We ran PBEsol on YLu$_{3}$O$_{8}$ (Cm, monoclinic) and found that its speed of sound (shear waves, polycrystal) is 2.914 km s⁻¹ and its Debye temperature Θ$_{D}$ from the average sound velocity is 422.5 K.
When CsKFeGeTe4 (I222) is calculated with PET-OMat-S (machine-learned potential), the speed of sound (shear waves, polycrystal) is 1.181 km s⁻¹ and the Debye temperature Θ$_{D}$ from the average sound velocity is 118.1 K.
When VPd$_{6}$In (P4/mmm, tetragonal) is calculated with PBEsol, the speed of sound (shear waves, polycrystal) is 2.686 km s⁻¹ and the Debye temperature Θ$_{D}$ from the average sound velocity is 364.4 K.
We ran PET-OMAD-S (machine-learned potential) on InCdBiBr$_{4}$Cl$_{2}$ (C2, monoclinic) and found that its speed of sound (shear waves, polycrystal) is 1.088 km s⁻¹ and its Debye temperature Θ$_{D}$ from the average sound velocity is 113.2 K.
We ran MACE-MPA-0 (machine-learned potential) on LaYO4 (P1) and found that its speed of sound (shear waves, polycrystal) is 2.758 km s⁻¹ and its Debye temperature Θ$_{D}$ from the average sound velocity is 376.3 K.
When NbMo$_{2}$CrO$_{6}$ (R3, rhombohedral) is calculated with PBEsol (remark: doubtful), the speed of sound (shear waves, polycrystal) is 3.003 km s⁻¹ and the Debye temperature Θ$_{D}$ from the average sound velocity is 464.3 K.
When HfGe$_{5}$N$_{8}$ (F$\bar{4}$3m, cubic) is calculated with SevenNet-0 (machine-learned potential), the speed of sound (shear waves, polycrystal) is 3.350 km s⁻¹ and the Debye temperature Θ$_{D}$ from the average sound velocity is 505.5 K.
When Ba$_{2}$SrNiO$_{4}$ (C2/c, monoclinic) is calculated with PET-OMat-S (machine-learned potential), the speed of sound (shear waves, polycrystal) is 2.384 km s⁻¹ and the Debye temperature Θ$_{D}$ from the average sound velocity is 302.0 K.
When Mg$_{4}$PAsI$_{2}$ (P2/m, monoclinic) is calculated with r²SCAN, the speed of sound (shear waves, polycrystal) is 2.378 km s⁻¹ and the Debye temperature Θ$_{D}$ from the average sound velocity is 272.3 K.
We ran PET-OMAD-S (machine-learned potential) on BaSrMg$_{4}$As$_{4}$ (C2/m, monoclinic) and found that its speed of sound (shear waves, polycrystal) is 2.857 km s⁻¹ and its Debye temperature Θ$_{D}$ from the average sound velocity is 319.2 K.
We ran r²SCAN on scandium niobate (C2/m, monoclinic) and found that its speed of sound (shear waves, polycrystal) is 3.656 km s⁻¹ and its Debye temperature Θ$_{D}$ from the average sound velocity is 510.9 K.
We ran PBEsol on CaLaLiS3 (C2/m) and found that its speed of sound (shear waves, polycrystal) is 2.733 km s⁻¹ and its Debye temperature Θ$_{D}$ from the average sound velocity is 321.9 K.
We ran PET-OMat-S (machine-learned potential) on Na$_{3}$SrCa$_{2}$AsSb$_{2}$ (Amm2, orthorhombic) and found that its speed of sound (shear waves, polycrystal) is 2.536 km s⁻¹ and its Debye temperature Θ$_{D}$ from the average sound velocity is 272.2 K.
We ran PBEsol on Y$_{3}$Sc$_{2}$InN$_{6}$ (C2/m, monoclinic) and found that its speed of sound (shear waves, polycrystal) is 4.483 km s⁻¹ and its Debye temperature Θ$_{D}$ from the average sound velocity is 628.0 K.
We ran PBEsol on Sr$_{4}$SeTe$_{3}$ (Cmmm, orthorhombic) and found that its speed of sound (shear waves, polycrystal) is 2.185 km s⁻¹ and its Debye temperature Θ$_{D}$ from the average sound velocity is 221.5 K.
When SiGe$_{3}$S$_{4}$Se$_{4}$ (P1, triclinic) is calculated with PET-OMat-S (machine-learned potential), the speed of sound (shear waves, polycrystal) is 1.844 km s⁻¹ and the Debye temperature Θ$_{D}$ from the average sound velocity is 201.6 K.
We ran r²SCAN on BiSb$_{7}$ (R3m, rhombohedral) and found that its speed of sound (shear waves, polycrystal) is 1.765 km s⁻¹ and its Debye temperature Θ$_{D}$ from the average sound velocity is 182.4 K.
We ran PBEsol on Si$_{3}$GeO$_{8}$ (C2, monoclinic) and found that its speed of sound (shear waves, polycrystal) is 3.524 km s⁻¹ and its Debye temperature Θ$_{D}$ from the average sound velocity is 458.9 K.
We ran PBEsol on NiMo$_{3}$Se$_{8}$ (R$\bar{3}$, rhombohedral) and found that its speed of sound (shear waves, polycrystal) is 2.735 km s⁻¹ and its Debye temperature Θ$_{D}$ from the average sound velocity is 342.3 K.
When SrAuSi (Pmma) is calculated with PBEsol, the speed of sound (shear waves, polycrystal) is 1.959 km s⁻¹ and the Debye temperature Θ$_{D}$ from the average sound velocity is 226.6 K.
When CoZnSn$_{2}$O$_{6}$ (R3, rhombohedral) is calculated with PBEsol, the speed of sound (shear waves, polycrystal) is 2.657 km s⁻¹ and the Debye temperature Θ$_{D}$ from the average sound velocity is 397.3 K.
When Sr$_{2}$CaSnTe$_{4}$ (P2/m, monoclinic) is calculated with PBEsol, the speed of sound (shear waves, polycrystal) is 2.089 km s⁻¹ and the Debye temperature Θ$_{D}$ from the average sound velocity is 213.8 K.
We ran EAM (force field) on Co3NiAl8 (Pm-3m) and found that its speed of sound (shear waves, polycrystal) is 3.155 km s⁻¹ and its Debye temperature Θ$_{D}$ from the average sound velocity is 428.8 K.
When Mg$_{4}$BeCdTe$_{6}$ (Cm, monoclinic) is calculated with PET-OMat-S (machine-learned potential), the speed of sound (shear waves, polycrystal) is 1.858 km s⁻¹ and the Debye temperature Θ$_{D}$ from the average sound velocity is 194.2 K.
We ran SevenNet-0 (machine-learned potential) on Y$_{4}$HfZr$_{3}$Sb$_{4}$ (C2/m, monoclinic) and found that its speed of sound (shear waves, polycrystal) is 1.895 km s⁻¹ and its Debye temperature Θ$_{D}$ from the average sound velocity is 216.0 K.
We ran PBEsol on Sr2PtO4 (Imma) and found that its speed of sound (shear waves, polycrystal) is 1.643 km s⁻¹ and its Debye temperature Θ$_{D}$ from the average sound velocity is 221.4 K.
We ran SevenNet-0 (machine-learned potential) on Sc$_{6}$Pd$_{3}$LiAg$_{2}$ (Immm, orthorhombic) and found that its speed of sound (shear waves, polycrystal) is 1.427 km s⁻¹ and its Debye temperature Θ$_{D}$ from the average sound velocity is 180.7 K.
We ran PBEsol on Ag$_{8}$Te$_{3}$Se (P1, triclinic) and found that its speed of sound (shear waves, polycrystal) is 1.164 km s⁻¹ and its Debye temperature Θ$_{D}$ from the average sound velocity is 141.6 K.
When Rb2AlGaSiGe (Cm) is calculated with PBEsol, the speed of sound (shear waves, polycrystal) is 2.576 km s⁻¹ and the Debye temperature Θ$_{D}$ from the average sound velocity is 274.6 K.
We ran PBEsol on SrCa$_{3}$Se$_{4}$ (Pm$\bar{3}$m, cubic) and found that its speed of sound (shear waves, polycrystal) is 2.835 km s⁻¹ and its Debye temperature Θ$_{D}$ from the average sound velocity is 313.7 K.
When CsRb3O4 (C2) is calculated with MACE-MPA-0 (machine-learned potential), the speed of sound (shear waves, polycrystal) is 1.524 km s⁻¹ and the Debye temperature Θ$_{D}$ from the average sound velocity is 174.6 K.
We ran PBEsol on Co2Cu2Al (I4/mmm) and found that its speed of sound (shear waves, polycrystal) is 3.032 km s⁻¹ and its Debye temperature Θ$_{D}$ from the average sound velocity is 453.0 K.